DFT results

## MnPt2Al4 in R-3m
PBEsol results
formation energy: -0.79 eV/atom

## La2Pd4Pt2In in C2/m
r²SCAN results
formation energy: -0.86 eV/atom

## Mg2ScZn in I4/mmm
LDA results
remark: doubtful: it includes the strain energy of another functional's geometry
formation energy: -0.18 eV/atom

## B6NP4As in P3m1
r²SCAN results
formation energy: -0.27 eV/atom

## ordered MgSn0.5Ge0.5O3 in C2/m
MACE-MPA-0 (machine-learned potential) results
formation energy: -2.11 eV/atom

## Zr4C2PSe in P-6m2
r²SCAN results
formation energy: -1.35 eV/atom

## Cu2CdSiTe4 in Ama2
r²SCAN results
formation energy: -0.21 eV/atom

## Pb2MgS3 in Amm2
PBEsol results
formation energy: -0.73 eV/atom

## La2Cr2CSi2 in I4/mmm
LDA results
formation energy: -0.47 eV/atom

## α-magnesium sesquicarbide
revTPSS results
formation energy: 0.03 eV/atom
measured: formation enthalpy 79.5 kJ/mol (298 K)

## Li3GdSb2 in P-3m1
PBEsol results
formation energy: -0.86 eV/atom

## V2InO6 in C2/m
TM results
remark: doubtful: it includes the strain energy of another functional's geometry
formation energy: -2.20 eV/atom

## WPtS4 in P-3m1
MACE-MPA-0 (machine-learned potential) results
remark: doubtful: it includes the strain energy of another functional's geometry
formation energy: -0.35 eV/atom

## CoAl6 in R-3m
PET-OMat-S (machine-learned potential) results
formation energy: -0.09 eV/atom

## Fe2CoPt8 in C2/m
BEEF-vdW results
remark: doubtful: it includes the strain energy of another functional's geometry
formation energy: -0.13 eV/atom

## Pb2MoWO8 in I-4
HSE06 results
formation energy: -1.86 eV/atom

## ZrPd5Ga in P4/mmm
LDA results
remark: doubtful: it includes the strain energy of another functional's geometry
formation energy: -0.75 eV/atom

## PdTe (palladium monotelluride) in F-43m
LDA results
formation energy: -0.12 eV/atom
measured: PdTe (P63/mmc): formation enthalpy -9 kcal/mol (298 K)

## Fe3CoPt2Ni2 in Pmmm
TM results
remark: doubtful: it includes the strain energy of another functional's geometry
formation energy: -0.15 eV/atom

## MoCoB2 in Pnma
r²SCAN results
formation energy: -0.35 eV/atom

## Zn2SiS4 in I-42d
MS0 results
remark: doubtful: it includes the strain energy of another functional's geometry
formation energy: -0.67 eV/atom

## ordered SnZrS3.5Se0.5 in P3m1
rev-vdW-DF2 results
formation energy: -1.07 eV/atom

## ordered Ga0.375Al0.625Sb0.875As0.125 in R3m
PBEsol+D3(BJ) results
remark: doubtful: it includes the strain energy of another functional's geometry
formation energy: -0.08 eV/atom

## Pb2SnSSe2 in Imm2
r²SCAN results
formation energy: -0.59 eV/atom